HSEsol predicts that a slab cut parallel to the (110) plane of PdCuZnAl (≈11 Å thick, Al → Sn substitution at the outermost Al sites) has a DOS within ~0.2 eV of EF of 0.231 states/eV per atom. HISS+SOC predicts that a TaNi(001) slab [P4/nmm, No. 129] (11.5 Å slab) has a DOS within ~0.2 eV of EF of 0.480 states/eV per atom. r2SCAN gives V₄AlC₂P [P-6m2, No. 187] a DOS within ~0.2 eV of EF of 0.448 states/eV per atom. MS1 predicts that a slab cut parallel to the (010) plane of CrIrNi (thickness t ≈ 8 Å (ordered-cell indices), Mn substitution at the outermost Cr sites) (remark: doubtful) has a DOS within ~0.2 eV of EF of 0.813 states/eV per atom, a spin polarisation of the electronic states near the Fermi level of -3.16 % and a largest local magnetic moment (spin contribution) of 3.426 μB. r2SCAN predicts that a Sc₂Ru₃Al(100) slab [Cmmm, No. 65] (4.3 Å slab) has a DOS within ~0.2 eV of EF of 1.258 states/eV per atom. r²SCAN+rVV10 predicts that CoTeI [Pmmn, No. 59] has a DOS within ~0.2 eV of EF of 0.342 states/eV per atom. HSE06 predicts that a CoSn₄(100) slab [P4/nbm, No. 125] (12.4 Å slab) (remark: doubtful) has a DOS within ~0.2 eV of EF of 0.326 states/eV per atom. PBEsol gives an YRuRhSn(110) slab [F-43m, No. 216] (4.6 Å slab) (remark: doubtful) a DOS within ~0.2 eV of EF of 0.766 states/eV per atom. PBEsol predicts that Ti₃SiO [Cmcm, No. 63] has a DOS within ~0.2 eV of EF of 0.486 states/eV per atom, a shear modulus (VRH average) of 96.67 GPa, a VRH Young's modulus of 247.1 GPa, a polycrystalline Poisson's ratio ν (Hill average) of 0.278, a vL (polycrystal) of 8.003 km/s and a vt (polycrystal) of 4.437 km/s. r²SCAN+rVV10 predicts that a CoNi₂Sn₄(110) slab [C2/m, No. 12] (7.6 Å slab) has a DOS within ~0.2 eV of EF of 0.719 states/eV per atom. HISS gives FeTi₂Si₂ [P4/mbm, No. 127] a DOS within ~0.2 eV of EF of 0.184 states/eV per atom, a spin polarisation of the electronic states near the Fermi level of 17.19 % and a largest local magnetic moment (spin contribution) of 2.927 μB. r2SCAN predicts that CaMnRhP2 [I-4m2] has a DOS within ~0.2 eV of EF of 0.386 states/eV per atom. LDA gives a rock salt tantalum(IV) carbide(001) slab [Fm-3m, No. 225] (4.4 Å slab) a DOS within ~0.2 eV of EF of 0.369 states/eV per atom. PBEsol gives a CaAg₂TeSe₄(110) slab [Imma, No. 74] (8.5 Å slab) a DOS within ~0.2 eV of EF of 0.272 states/eV per atom. r²SCAN+rVV10 gives a Ru₄CoAl₅(110) slab [P4/mmm, No. 123] (8.3 Å slab) a DOS within ~0.2 eV of EF of 0.880 states/eV per atom. r2SCAN gives DyAl₂Si₂ [P-3m1, No. 164] (remark: not the ground state) a DOS within ~0.2 eV of EF of 0.837 states/eV per atom, a spin polarisation of the electronic states near the Fermi level of -79.27 % and a largest local magnetic moment (spin contribution) of 4.599 μB.